First-principles data

PBEsol predicts that monoclinic Ni5Fe (P2/m) has a V/N of 10.5 A^3/atom.